compound	case	theory	remark	result
an extra In atom in amorphous W50Si20N30	relaxed from the largest voids, mean over sites	DFT-r2SCAN	a learned potential made the glass	Bader charge of In (at rest) 0.47 e; Bader volume of In (at rest) 16.7 Å³; magnetic moment of In (at rest) 0 μB; distance from In to its nearest atom (at rest) 2.50 Å
In2O3(111) (bixbyite, clean surface)	surface In atom (bonded to 5 O, and to O of the adsorbate; 0.9 Å below the adsorbate-free surface's top heavy atom; one of 2 alike) beside reacted HCOOH (split into CHO2 (on In) and H (on O)), coverage 0.56 per nm²	r2SCAN on r2SCAN+rVV10 geometries	other products may be lower	Bader charge of In (ground state) 1.97 e; Bader charge of In (with the core hole, counting its charge) 2.41 e